Calculated properties

DFT-r2SCAN predicts that tetragonal IrPdNi2Si2 (P4mm) has a density of states within about 0.4 eV of the Fermi energy of 0.360 states/eV per atom, a Hill shear modulus of 78.53 GPa, an E<sub>Hill</sub> of 211.9 GPa, an elastic tensor component C<sub>11</sub> of 282.1 GPa, an elastic tensor component C<sub>12</sub> of 216.1 GPa and an elastic tensor component C<sub>13</sub> of 182.3 GPa.

HISS predicts that Y2Ir4GeSi3 (P-4m2) has a density of states within about 0.4 eV of the Fermi energy of 0.364 states/eV per atom.

SOGGA gives WRh<sub>3</sub> (P6<sub>3</sub>/mmc) a density of states within about 0.4 eV of the Fermi energy of 0.703 states/eV per atom.

OFR2 predicts that a neutral Nb interstitial in Nb4NiInC2 (P-6m2) (32-atom cell) has a density of states within about 0.4 eV of the Fermi energy of 0.540 states/eV per atom.

MS-PBEl predicts that Ni<sub>2</sub>In<sub>2</sub>Bi (P3m1) has a density of states within about 0.4 eV of the Fermi energy of 0.499 states/eV per atom.

HISS predicts that CaYSe2 (R-3m) has a density of states within about 0.4 eV of the Fermi energy of 0.313 states/eV per atom.

DFT-PBEsol gives In substituting for Mg (site 2 of 2) in Ba5CaMg4 (P4/mmm) (1 in 16) a density of states within about 0.4 eV of the Fermi energy of 1.065 states/eV per atom.

DFT (LDA) predicts that YGe (Pnma) has a density of states within about 0.4 eV of the Fermi energy of 0.500 states/eV per atom.

DFT (LDA) gives Ni2In3 (P-3m1) a density of states within about 0.4 eV of the Fermi energy of 0.352 states/eV per atom.

MS-B86bl predicts that the neutral Co vacancy (14-fold site) in Fe<sub>3</sub>Co<sub>4</sub> (I4/mmm) (35 atoms per supercell) has a density of states within about 0.4 eV of the Fermi energy of 0.479 states/eV per atom, a spin polarization near E<sub>F</sub> of -40.32 %, a total spin moment per cell of 77.11 Bohr magnetons and a maximum spin magnetic moment on a single atom of 2.942 Bohr magnetons.

DFT-PBEsol predicts that a C substitutional on B in NiB (Cmcm) (8.33% C doping) has a density of states within about 0.4 eV of the Fermi energy of 0.355 states/eV per atom.

DFT (LDA) predicts that Nb<sub>2</sub>MoZn (P4/mmm) has a density of states within about 0.4 eV of the Fermi energy of 0.597 states/eV per atom.